DFT results

Formula & Symmetry & Theory & Result \\
\hline
Al4 Mn3 Rh1 & Im-3m, #229 & r²SCAN & density 5.67 g/cm³; cohesive energy 4.16 eV/atom; states at Fermi level 0.453 per eV per atom \\
Be1 Co1 H6 Li1 & F-43m, #216 & r²SCAN & volume 5.7 Å³ per atom \\